Simulation summary

Compound & Space group & Method & Calculated band gap [eV] & experimental value \\
\hline
Pt3BrCl5 & P1 & HSE06 with spin-orbit coupling & 2.2 & - \\
Li₂ZnS₂ & P-4m2 & HSE06 & 3.9 & - \\
Si₇C & I-42m & PBE & 0.4 & - \\
FrKAu₂Cl₆ & P2₁/m & HSEsol & 2.0 & - \\
ThRuGa & P-62m & r2SCAN & 0.0 & - \\
GeIrI & Pca2₁ & PBE & 0.6 & - \\
Na₂CrO₃ & C2/m & r²SCAN+U & 0.8 & - \\
EuMoO₃N & Cc & r2SCAN & 0.1 & - \\
As₂O₃ & R3m & r²SCAN+rVV10 & 3.6 & As2O3 (monoclinic, P21/c): band gap 4.0 eV \\
Cs₂CoO₂ & C2/c & r2SCAN & 1.3 & - \\
U₃Zr₂Ir₁₅ & P4/mmm & r2SCAN & 0.0 & - \\
NaSbF₆ & Fm-3m & DD-r²SCANH with spin-orbit coupling & 13.0 & - \\